r2SCANh gives tetragonal Ti15GaO32 (P-4m2) a largest site-resolved magnetic moment of 0.17 Bohr magnetons and a saturation magnetic polarisation Js of 0.02 T.